Calculated properties

With DFT-PBEsol, we obtain for Ru_Sc in L12 Al3Sc (remark: not checked against measurements) a relaxation volume ΔV_rel of -6.3 Å³, a lower bound over defect orientations of the formation energy change per unit tensile biaxial strain in the (001) plane of 40 meV/%, a biaxial strain coefficient of the defect formation energy ((001) plane, tensile positive), highest value over all orientations of 90 meV/%, a minimum ∂E_form/∂ε over orientations, uniaxial tension along [100] with lateral relaxation of -4 meV/% and a rate of change of the formation energy with uniaxial-stress tensile strain along [100], highest value over orientations of 37 meV/%. Calculations on an O_N-O_N pair in c-BN (lowest-energy configuration for each charge state) with DD-r2SCAN (remark: the pair may not be bound; not checked against measurements) yield a relaxation volume ΔV_rel of the +2 charge state, Fermi energy at the valence band edge of 1.2 Å³, a trace of the relaxation volume tensor for q = +2, EF at the CBM of 2.4 Å³, a lower bound over defect orientations of the formation energy change per unit tensile biaxial strain in the (001) plane, charge +2, Fermi level at VBM of -51 meV/%, a maximum dE_f/dε over defect orientations for biaxial tensile strain in the (001) plane, q = +2, EF at the VBM of -49 meV/%, a strain sensitivity of the defect formation energy under [110] uniaxial tensile stress, signed minimum over orientations (q = +2, Fermi level at VBM) of -31 meV/% and a strain coefficient of the formation energy (tension positive) for uniaxial loading along [110] with free lateral relaxation, most positive over orientations, charge +2, Fermi level at EV of -21 meV/%. Calculations on Ta_i in c-Si (lowest-energy configuration for each charge state) with DFT-r2SCAN yield a relaxation volume ΔV_rel of the 0 charge state of 6.3 Å³, a dE_f/dε for biaxial strain in the (001) plane, tension positive, q = 0 of -48 meV/%, a lowest slope of formation energy vs. tensile strain among defect orientations, uniaxial stress along [110], charge 0 of -27 meV/% and a strain derivative of the defect formation energy for uniaxial stress along [110] (tensile strain positive), charge state 0, maximum over defect orientations of -18 meV/%. With DFT-r2SCAN, we obtain for a vacancy of Al in Al [Fm-3m] (in the lowest form on its migration path) (remark: the same calculation in PBEsol missed its lab check) a relaxation volume ΔV_rel of -4.2 Å³. Calculations on Cl on Al's site in AuAl2 [Fm-3m] with DFT-r2SCAN yield a relaxation volume in a 192-site supercell of 10.4 Å³, a nearest defect atom–Au distance of 2.75 Å and a Bader charge on the Cl point-defect atom of -0.56 e. Calculations on a v_O-H_i pair in monoclinic HfO2 (lowest-energy configuration for each charge state) with DD-r2SCAN (remark: not checked against measurements) yield a relaxation volume ΔV_rel of the -1 charge state, Fermi energy at the valence band edge of 2.0 Å³, a trace of the relaxation volume tensor for q = -1, EF at the CBM of 0.8 Å³, a strain derivative of the defect formation energy, dE_f/dε, for biaxial tension in the (001) plane, q = -1, EF at the VBM of -55 meV/% and a dE_f/dε (uniaxial stress ∥ [100], tensile ε > 0, q = -1, EF = E_VBM) of -82 meV/%. Calculations on Ti on Zn's site next to a vacancy of Zn in wurtzite ZnO [P63mc] (in the lowest form on its migration path) with DFT-PBEsol (remark: a rival form or path lies close; not checked against measurements) yield a relaxation volume ΔV_rel of the 0 charge state of 2.4 Å³. Calculations on Cl trapped at a vacancy of N in TiN [Fm-3m] (Cl next to 6 Ti and 12 N) with DFT-r2SCAN (remark: rough, from a coarse k-mesh) yield a relaxation volume ΔV_rel of 12.8 Å³. Calculations on Au-site Ag at the (111) ISF in Au [Fm-3m, No. 225] with r2SCAN (VASP) yield a relaxation volume Ω_rel in the bulk-like region distant from the fault of -0.3 Å³. Calculations on a Ge_Ga-O_i pair in monoclinic Ga2O3 (lowest-energy configuration for each charge state) with DD-r2SCAN (remark: the pair may not be bound; not checked against measurements) yield a relaxation volume ΔV_rel of the +2 charge state, Fermi energy at the valence band edge of 8.6 Å³ and a trace of the relaxation volume tensor for q = +2, EF at the CBM of 23.0 Å³. Calculations on O bound to the Ru vacancy in AlRu [Pm-3m, No. 221] (oxygen with 2 Al and 3 Ru in its coordination shell) with DFT-r2SCAN (remark: rough, from a coarse k-mesh) yield a relaxation volume ΔV_rel of 5.6 Å³. Calculations on Hg on Mg's site in MgO [Fm-3m] (in its lowest form at each charge) with DD-r2SCAN (remark: not checked against measurements) yield a relaxation volume ΔV_rel of the +1 charge state, Fermi energy at the valence band edge of 10.4 Å³ and a trace of the relaxation volume tensor for q = +1, EF at the CBM of 20.7 Å³.